Computed values

We ran GFN1-xTB (tight binding) on Al₄InNPAs₃ (Cm, monoclinic) and found that its lowest optical phonon at the zone centre (negative if imaginary) is 44.08 cm⁻¹.

When Cd4Be2STe5 (P3m1) is calculated with r2SCAN+D3(BJ) (remark: doubtful: it includes the strain energy of another functional's geometry), the formation energy is -0.40 eV/atom.

When BaSnF₆ (Fm3̄m, cubic) is calculated with AM05, the mean electronic relative permittivity is 1.825, the long-wavelength refractive index (mean over directions) is 1.351 and the birefringence (extraordinary less ordinary index) is 0.000.

We ran AM05 on TiPdNiAl (F4̄3m, cubic) and found that its density of states within about 0.2 eV of the Fermi level is 0.859 states/eV per atom and its mean Fermi velocity is 2.887 10⁵ m/s.

We ran PBEsol on Pb2SiGe3 (Cm) (at 6 GPa) and found that its density of states within about 0.2 eV of the Fermi level is 0.084 states/eV per atom.

When Y₃Sc₂In₂N₇ (I4/mmm, tetragonal) is calculated with HSE06, the formation energy is -1.25 eV/atom.

When FePtNi₁₀ (C2/m, monoclinic) (-2.4% uniaxial strain along [010]) is calculated with optB86b-vdW, the magnetic moment is 0.76 μB/atom.

We ran HSE06 on ZrMoW2N2 (Amm2) and found that its formation energy is -0.36 eV/atom.

We ran PET-OMAD-S (machine-learned potential) on Ca2GeAl (Cmcm) and found that its volume is 23.2 Å³/atom.

We ran BLYP+SOC on LiTiPdIn (F4̄3m, cubic) and found that its calculated band gap is 0.49 eV.

When HfSeH₂ (R3m, rhombohedral) is calculated with r2SCAN, the elastic constant C33 is 244.1 GPa, the elastic constant C44 is 59.12 GPa, the Poisson's ratio (Hill average) is 0.228, the longitudinal speed of sound in a polycrystal is 4.918 km/s, the transverse speed of sound in a polycrystal is 2.920 km/s and the elastic Debye temperature is 421.8 K.

We ran r2SCAN on ScRhCu₄ (F4̄3m, cubic) and found that its resistivity at 300 K is 24.4 μΩ cm.

When IrRh4Al5 (P4/m) is calculated with MACE-MPA-0 (machine-learned potential), the lowest optical phonon at the zone centre (negative if imaginary) is 102.3 cm⁻¹.

When LuCoF₆ (R3̄, rhombohedral) is calculated with PBEsol, the volume is 15.5 Å³/atom.

We ran LDA on Ta2W4Ru (R-3m) and found that its density of states within about 0.2 eV of the Fermi level is 0.640 states/eV per atom.

When LaCuSb (P6₃/mmc, hexagonal) is calculated with MACE-MPA-0 (machine-learned potential) (remark: without LO-TO splitting), the highest zone-center phonon is 188 cm-1.